Compound & Symmetry & Case & Functional & Result \\
\hline
molybdic oxide & Pna2$_{1}$ & +1.5% shear strain between [001] and [010] & RPBE & conduction-band effective mass 0.44 mₑ \\
MgSnO2 & P4mm & - & DFT (LDA) & conduction-band effective mass 0.51 mₑ \\
CuInSi & I4mm & - & rev-vdW-DF2 & unit-cell parameter a 2.983 angstrom; cell parameter along the c axis 11.72 angstrom; D$_{calc}$ 6.573 g/cm^3; average nearest-neighbor distance 2.664 angstrom \\
Ag$_{6}$InSn & P4/mmm & +3% biaxial strain in the (001) plane, other dimensions held & DFT (LDA) & direction-averaged in-plane stress σ$_{ip}$ (positive for tension) 6.356 GPa \\